Simulation summary

Q: What does hybrid DFT (HSE06) give for Fe interstitial migration in IGZO (P2/m, #10) (with its cations ordered, path: the lowest for long-range travel along one line, charge +2) (remark: a rival form or path lies close; the supercell may bias an open shell's anisotropy; not checked against measurements)?
A: The biaxial strain sensitivity of the activation energy for migration, (001) plane, tension positive is 16 meV/% and the change in migration barrier per unit tensile strain, uniaxial stress along [100] is -21 meV/%.

Q: What does hybrid DFT (HSE06) give for Ru interstitial migration in monoclinic zirconia (path: the lowest for long-range travel along one line, charge +4) (remark: a rival form or path lies close; the supercell may bias an open shell's anisotropy; not checked against measurements)?
A: The biaxial strain sensitivity of the activation energy for migration, (001) plane, tension positive is -145 meV/% and the change in migration barrier per unit tensile strain, uniaxial stress along [100] is 25 meV/%.

Q: What does hybrid DFT (HSE06) give for the Cu–vacancy pair moving on the Zn sublattice in zincite (zinc oxide) (path: the lowest for long-range travel within one plane, charge -2) (remark: a rival form or path lies close; the supercell may bias an open shell's anisotropy; not checked against measurements)?
A: The biaxial strain sensitivity of the activation energy for migration, (001) plane, tension positive is 88 meV/%, the smallest signed change in migration barrier per unit tensile strain over all orientations, uniaxial stress along [100] is -15 meV/% and the (∂E$_m$/∂ε)_max over orientations, uniaxial stress along [100], tension positive is 98 meV/%.

Task: estimate the DFT-PBEsol result for Cu migration by the interstitial mechanism in HfSiO4 (I41/amd) (path: the lowest for long-range travel along one line, charge +2) (remark: the supercell may bias an open shell's anisotropy; not checked against measurements).
Answer: biaxial strain sensitivity of the activation energy for migration, (001) plane, tension positive -21 meV/% and change in migration barrier per unit tensile strain, uniaxial stress along [100] -10 meV/%

Task: estimate the DFT (r2SCAN) result for the Te–vacancy pair moving on the Si sublattice in 4H-silicon carbide (P6$_3$mc, #186) (path: the lowest for long-range travel within one plane, charge +1) (remark: a rival form or path lies close; the supercell may bias an open shell's anisotropy; not checked against measurements).
Answer: biaxial strain sensitivity of the activation energy for migration, (001) plane, tension positive -319 meV/%, smallest signed change in migration barrier per unit tensile strain over all orientations, uniaxial stress along [100] -204 meV/% and (∂E$_m$/∂ε)_max over orientations, uniaxial stress along [100], tension positive 5 meV/%

Q: What does DFT-PBEsol give for Pd interstitial migration in wurtzite gallium nitride (path: the lowest for long-range travel within one plane, charge +2) (remark: a change of spin could lower the barrier; a rival form or path lies close; the supercell may bias an open shell's anisotropy; not checked against measurements)?
A: The biaxial strain sensitivity of the activation energy for migration, (001) plane, tension positive is -6 meV/%, the smallest signed change in migration barrier per unit tensile strain over all orientations, uniaxial stress along [100] is -13 meV/% and the (∂E$_m$/∂ε)_max over orientations, uniaxial stress along [100], tension positive is 19 meV/%.

Task: estimate the DFT (r2SCAN) result for Co interstitial migration in wurtzite aluminum nitride (P6$_3$mc, #186) (path: the lowest for long-range travel within one plane, charge +1) (remark: the supercell may bias an open shell's anisotropy; not checked against measurements).
Answer: biaxial strain sensitivity of the activation energy for migration, (001) plane, tension positive 7 meV/%, smallest signed change in migration barrier per unit tensile strain over all orientations, uniaxial stress along [100] -10 meV/% and (∂E$_m$/∂ε)_max over orientations, uniaxial stress along [100], tension positive 26 meV/%

Task: estimate the DFT-PBEsol result for Ti interstitial migration in ferroelectric orthorhombic hafnium oxide (path: the lowest for long-range travel along one line, charge +2) (remark: depends on the cell's size; a change of spin could lower the barrier; the supercell may bias an open shell's anisotropy; not checked against measurements).
Answer: biaxial strain sensitivity of the activation energy for migration, (001) plane, tension positive -42 meV/% and change in migration barrier per unit tensile strain, uniaxial stress along [100] -34 meV/%

Task: estimate the DFT-PBEsol result for Co migration by the interstitial mechanism in HfZrO4 (Pc) (an ordered alloy, path: the lowest for long-range travel along one line, charge 0) (remark: a rival form or path lies close; the supercell may bias an open shell's anisotropy; not checked against measurements).
Answer: biaxial strain sensitivity of the activation energy for migration, (001) plane, tension positive -84 meV/% and change in migration barrier per unit tensile strain, uniaxial stress along [100] -40 meV/%

Q: What does hybrid DFT (HSE06) give for C interstitial migration in periclase (magnesium oxide) (path: the lowest for long-range travel, charge 0) (remark: the supercell may bias an open shell's anisotropy; not checked against measurements)?
A: The strain derivative of the migration barrier for biaxial strain in the (001) plane (tensile positive), minimum over orientations is -168 meV/%, the strain derivative of the migration barrier for biaxial strain in the (001) plane (tensile positive), maximum over orientations is 70 meV/%, the smallest signed change in migration barrier per unit tensile strain over all orientations, uniaxial stress along [110] is -127 meV/% and the (∂E$_m$/∂ε)_max over orientations, uniaxial stress along [110], tension positive is 33 meV/%.

Task: estimate the DFT (r2SCAN) result for Ti interstitial migration in sinoite (disilicon dinitride oxide) (path: the lowest for long-range travel along one line, charge +2) (remark: a rival form or path lies close; the supercell may bias an open shell's anisotropy; not checked against measurements).
Answer: biaxial strain sensitivity of the activation energy for migration, (001) plane, tension positive -116 meV/% and change in migration barrier per unit tensile strain, uniaxial stress along [100] 4 meV/%

Task: estimate the DFT (r2SCAN) result for Fe interstitial migration in β-gallium oxide (C2/m, #12) (path: the lowest for long-range travel along one line, charge +2) (remark: a rival form or path lies close; the supercell may bias an open shell's anisotropy; not checked against measurements).
Answer: biaxial strain sensitivity of the activation energy for migration, (001) plane, tension positive -10 meV/% and change in migration barrier per unit tensile strain, uniaxial stress along [100] -68 meV/%

Q: What does DFT (r2SCAN) give for Cr interstitial migration in β-silicon nitride (path: the lowest for long-range travel along one line, charge +1) (remark: the supercell may bias an open shell's anisotropy; not checked against measurements)?
A: The biaxial strain sensitivity of the activation energy for migration, (001) plane, tension positive is -13 meV/% and the change in migration barrier per unit tensile strain, uniaxial stress along [100] is -4 meV/%.

Q: What does DFT (r2SCAN) give for Mn interstitial migration in tetragonal germanium dioxide (path: the lowest for long-range travel along one line, charge +3) (remark: the supercell may bias an open shell's anisotropy; not checked against measurements)?
A: The biaxial strain sensitivity of the activation energy for migration, (001) plane, tension positive is -66 meV/% and the change in migration barrier per unit tensile strain, uniaxial stress along [100] is -18 meV/%.

Q: What does DFT-PBEsol give for Fe interstitial migration in cubic indium oxide (path: the lowest for long-range travel, charge +2) (remark: a rival form or path lies close; the supercell may bias an open shell's anisotropy; not checked against measurements)?
A: The strain derivative of the migration barrier for biaxial strain in the (001) plane (tensile positive), minimum over orientations is -64 meV/%, the strain derivative of the migration barrier for biaxial strain in the (001) plane (tensile positive), maximum over orientations is -35 meV/%, the smallest signed change in migration barrier per unit tensile strain over all orientations, uniaxial stress along [110] is -48 meV/% and the (∂E$_m$/∂ε)_max over orientations, uniaxial stress along [110], tension positive is 4 meV/%.

Q: What does DFT (r2SCAN) give for Mn interstitial migration in rutile tin dioxide (P4$_2$/mnm, #136) (path: the lowest for long-range travel along one line, charge +3) (remark: the supercell may bias an open shell's anisotropy; not checked against measurements)?
A: The biaxial strain sensitivity of the activation energy for migration, (001) plane, tension positive is -47 meV/% and the change in migration barrier per unit tensile strain, uniaxial stress along [100] is -9 meV/%.